Formula & Space group & Case & Functional & Volume [Å³ per atom] \\
\hline
CdHg3STe3 & Amm2 & +0.8% biaxial strain in the (001) plane & HISS & 32 \\
orthorhombic Sr$_{4}$SeTe$_{3}$ & Cmmm & - & DFT (PBEsol) & 35 \\